Computed values

With PBEsol, we obtain for S1 Se1 Zn2 [P3m1] a volume of 20.8 Å³/atom.

With PBEsol, we obtain for Ge1 O8 Si3 [Cmmm] a volume of 8.2 Å³/atom.

Calculations on Zr6PtGa2 [P-62m] with PBEsol yield a volume of 20.0 Å³/atom.

With SevenNet-l3i5 (machine-learned potential), we obtain for C1 O4 Si1 [C222$_{1}$] (at p = 15 GPa) a volume of 8.8 Å³/atom.